With HSE06, we obtain for SrSmAlO4 (Cmcm) (remark: 4f levels left out) a calculated bandgap energy of 4.59 eV.
Calculations on Cu5S4 (I-42m) with r²SCAN yield a total magnetic moment per atom of 0.00 μ_B/atom.